Relaxed structures from a DFT study of ZrCp(NMe2)3 adsorbed on 4H-SiC(0001), with one H on each top Si atom

They can include metastable forms and reference structures, such as a clean host or a free molecule. Learned potentials proposed many of the starting structures, and made any amorphous part.

A slab (C59H47N3Si48Zr), relaxed in r2SCAN+rVV10 with the first 36 atoms held:
158
Lattice="10.6518 0 0 -5.3259 9.2248 0 0 0 35" pbc="T T F"
H 0 0 5
H 5.326 0 5
H 2.663 1.537 5
H 7.989 1.537 5
H 0 3.075 5
H 5.326 3.075 5
H -2.663 4.612 5
H 2.663 4.612 5
H 0 6.15 5
H 5.326 6.15 5
H -2.663 7.687 5
H 2.663 7.687 5
C 0 0 6.098
C 5.326 0 6.098
C 2.663 1.537 6.098
C 7.989 1.537 6.098
C 0 3.075 6.098
C 5.326 3.075 6.098
C -2.663 4.612 6.098
C 2.663 4.612 6.098
C 0 6.15 6.098
C 5.326 6.15 6.098
C -2.663 7.687 6.098
C 2.663 7.687 6.098
Si 3.551 0 6.729
Si 8.877 0 6.729
Si 0.888 1.537 6.729
Si 6.213 1.537 6.729
Si -1.775 3.075 6.729
Si 3.551 3.075 6.729
Si 0.888 4.612 6.729
Si 6.213 4.612 6.729
Si -1.775 6.15 6.729
Si 3.551 6.15 6.729
Si -4.438 7.687 6.729
Si 0.888 7.687 6.729
C 3.551 -0.001 8.617
C 8.877 0 8.617
C 0.888 1.537 8.617
C 6.214 1.537 8.617
C -1.775 3.074 8.617
C 3.551 3.074 8.617
C 0.888 4.612 8.617
C 6.214 4.612 8.617
C -1.775 6.149 8.617
C 3.551 6.149 8.617
C -4.438 7.687 8.617
C 0.888 7.686 8.617
Si 0 -0.001 9.246
Si 2.663 1.537 9.245
Si 7.989 1.537 9.246
Si 0 3.074 9.246
Si 5.327 3.074 9.246
Si -2.663 4.612 9.246
Si 2.663 4.612 9.246
Si 0 6.149 9.246
Si 5.327 6.149 9.246
Si -2.662 7.687 9.246
Si 2.663 7.687 9.246
Si 0 9.224 9.246
C 2.663 1.536 11.129
C 7.989 1.537 11.13
C 0.001 3.073 11.129
C 5.327 3.074 11.129
C -2.663 4.611 11.13
C 2.663 4.611 11.129
C 0 6.149 11.13
C 5.327 6.149 11.13
C -2.662 7.686 11.129
C 2.663 7.686 11.129
C -5.326 9.224 11.13
C 0.001 9.223 11.129
Si 7.102 -0.001 11.764
Si -0.887 1.536 11.765
Si 4.438 1.535 11.761
Si 1.776 3.074 11.764
Si 7.102 3.074 11.766
Si -0.887 4.611 11.763
Si 4.439 4.611 11.763
Si -3.549 6.149 11.765
Si 1.776 6.149 11.764
Si -0.887 7.686 11.765
Si 4.439 7.686 11.764
Si -3.55 9.223 11.764
C 7.103 -0.001 13.655
C -0.887 1.536 13.658
C 4.437 1.534 13.651
C 1.776 3.074 13.656
C 7.101 3.074 13.661
C -0.887 4.61 13.654
C 4.439 4.61 13.655
C -3.549 6.15 13.657
C 1.777 6.149 13.655
C -0.887 7.685 13.659
C 4.439 7.685 13.656
C -3.55 9.223 13.657
Si 5.327 0 14.269
Si 2.663 1.536 14.271
Si 7.989 1.536 14.277
Si 0 3.074 14.273
Si 5.322 3.07 14.27
Si -2.66 4.613 14.276
Si 2.664 4.612 14.273
Si 0.002 6.146 14.272
Si 5.328 6.147 14.269
Si -2.662 7.687 14.281
Si 2.663 7.686 14.273
Si -5.326 9.223 14.271
H 5.333 0.01 15.759
H 2.66 1.537 15.762
H 7.99 1.534 15.768
H 0 3.074 15.765
H 5.302 3.054 15.759
H -2.647 4.625 15.766
H 2.667 4.613 15.764
H 0.006 6.134 15.761
H 5.331 6.145 15.758
H -2.665 7.69 15.775
H 2.662 7.686 15.765
H 5.324 9.221 15.762
H 6.492 3.991 17.397
H -0.41 7.678 17.507
H 4.786 7.362 17.615
H 3.935 0.69 17.673
H 5.273 5.106 18.022
H 0.738 0.444 18.061
C 6.103 4.462 18.311
H -1.913 3.943 18.383
C -0.685 7.508 18.558
C 5.017 7.779 18.584
C 3.71 0.464 18.728
H -0.861 6.434 18.673
C -4.967 9 18.82
H 5.702 3.644 18.935
N -1.855 8.28 18.934
H 2.846 1.06 19.022
N 7.138 5.198 19
H 0.19 7.77 19.173
H 4.574 0.811 19.316
C -2.41 4.298 19.3
Zr -3.394 7.152 19.726
H 7.89 3.405 19.84
C 4.712 7.197 19.84
H -1.662 4.786 19.93
H 4.211 6.254 19.997
C -4.851 9.174 20.218
H 0.953 0.778 20.721
C 5.195 8.061 20.85
N -2.553 6.773 21.574
H -1.097 8.274 21.616
H 6.732 5.207 21.886
H 5.124 7.897 21.915
C -1.567 7.553 22.286
C -3.178 5.793 22.437
H -0.778 6.91 22.706
H -2.438 5.087 22.844
H -2.008 8.107 23.13
H 6.966 6.259 23.297

A slab (C59H47N3Si48Zr), relaxed in r2SCAN+rVV10 with the first 36 atoms held:
158
Lattice="10.6518 0 0 -5.3259 9.2248 0 0 0 35" pbc="T T F"
H 0 0 5
H 5.326 0 5
H 2.663 1.537 5
H 7.989 1.537 5
H 0 3.075 5
H 5.326 3.075 5
H -2.663 4.612 5
H 2.663 4.612 5
H 0 6.15 5
H 5.326 6.15 5
H -2.663 7.687 5
H 2.663 7.687 5
C 0 0 6.098
C 5.326 0 6.098
C 2.663 1.537 6.098
C 7.989 1.537 6.098
C 0 3.075 6.098
C 5.326 3.075 6.098
C -2.663 4.612 6.098
C 2.663 4.612 6.098
C 0 6.15 6.098
C 5.326 6.15 6.098
C -2.663 7.687 6.098
C 2.663 7.687 6.098
Si 3.551 0 6.729
Si 8.877 0 6.729
Si 0.888 1.537 6.729
Si 6.213 1.537 6.729
Si -1.775 3.075 6.729
Si 3.551 3.075 6.729
Si 0.888 4.612 6.729
Si 6.213 4.612 6.729
Si -1.775 6.15 6.729
Si 3.551 6.15 6.729
Si -4.438 7.687 6.729
Si 0.888 7.687 6.729
C 3.551 0 8.617
C 8.877 0 8.617
C 0.888 1.538 8.617
C 6.214 1.537 8.617
C -1.775 3.075 8.617
C 3.551 3.075 8.617
C 0.888 4.613 8.617
C 6.214 4.612 8.617
C -1.775 6.15 8.617
C 3.551 6.15 8.617
C -4.438 7.687 8.617
C 0.888 7.687 8.617
Si 0.001 0 9.245
Si 5.326 0 9.246
Si 2.664 1.537 9.245
Si 7.989 1.538 9.245
Si 0 3.075 9.245
Si 5.326 3.075 9.247
Si -2.663 4.612 9.246
Si 2.664 4.613 9.246
Si 0 6.15 9.246
Si 5.327 6.15 9.246
Si -2.662 7.687 9.246
Si 2.663 7.687 9.245
C 0.001 0 11.129
C 5.326 0 11.13
C 2.664 1.537 11.128
C 7.99 1.538 11.129
C 0 3.075 11.128
C 5.327 3.075 11.131
C -2.662 4.612 11.13
C 2.664 4.613 11.129
C 5.327 6.15 11.129
C 0 6.15 11.13
C -2.662 7.687 11.129
C 2.663 7.687 11.127
Si 1.776 -0.001 11.764
Si 7.103 0 11.761
Si -0.887 1.538 11.763
Si 4.439 1.538 11.764
Si 1.775 3.075 11.761
Si 7.102 3.075 11.766
Si -0.887 4.613 11.765
Si 4.439 4.613 11.766
Si -3.55 6.15 11.765
Si 1.776 6.15 11.764
Si -0.888 7.687 11.766
Si 4.439 7.687 11.762
C 1.775 3.075 13.65
C 1.776 -0.001 13.655
C 7.105 0.001 13.651
C -0.887 1.538 13.656
C 4.439 1.537 13.657
C 7.102 3.075 13.659
C -0.887 4.613 13.658
C 4.439 4.614 13.66
C -3.549 6.15 13.657
C 1.776 6.15 13.657
C -0.887 7.688 13.659
C 4.439 7.688 13.652
Si 5.331 0 14.268
Si 2.661 1.538 14.269
Si 7.99 1.537 14.273
Si 0.001 3.075 14.271
Si 5.326 3.074 14.275
Si -2.663 4.614 14.277
Si 2.662 4.61 14.269
Si 0.001 6.151 14.275
Si 5.327 6.154 14.275
Si -2.663 7.687 14.28
Si 2.665 7.689 14.269
Si -5.325 9.223 14.269
H 5.354 0 15.757
H 2.652 1.549 15.758
H 7.99 1.533 15.764
H 0.006 3.074 15.762
H 5.322 3.069 15.766
H -2.662 4.616 15.768
H 2.65 4.594 15.758
H 0.004 6.152 15.767
H 5.33 6.178 15.764
H -2.671 7.685 15.772
H 2.666 7.695 15.761
H 5.327 9.213 15.759
H 3.592 5.762 17.417
H -1.412 9.161 17.379
H 5.809 4.797 17.535
H 0.661 1.369 17.645
H 3.736 9.154 17.744
H -1.26 6.779 18.139
H 2.818 1.038 18.219
C 3.477 0.182 18.358
C 3.722 6.123 18.448
C 0.162 1.039 18.544
C 9.624 0.284 18.596
C 5.898 5.187 18.56
H 3.107 7.015 18.569
H 6.96 5.37 18.743
N 5.108 6.392 18.745
N -2.551 8.278 18.924
H 4.314 0.498 19.003
H 3.315 5.339 19.108
C -1.618 7.177 19.102
H 5.579 4.384 19.243
Zr -4.51 7.984 19.577
H -2.072 6.357 19.664
H -0.73 7.502 19.667
C 0.592 1.273 19.873
C 9.315 0.047 19.956
H 1.482 1.81 20.168
H 3.146 8.709 20.331
C -0.338 0.664 20.747
H 4.994 5.71 21.41
N -4.105 7.115 21.409
H -0.288 0.659 21.826
H -2.5 8.42 21.77
C 5.72 6.149 22.097
C -3.125 7.697 22.301
H 6.327 5.334 22.52
H -2.461 6.927 22.722
H 5.166 6.601 22.936
H -3.595 8.215 23.154
